DFT results

According to rev-vdW-DF2, orthorhombic BaCu2GeSe4 (I222) has a V/N of 26.5 Å³ per atom.